Simulation summary

crystal & system & functional & d_As–Ge (4 nearest Ge) [Å] \\
\hline
germanium & substitutional arsenic dopant, q = +1 & GGA-PBEsol & 2.51 \\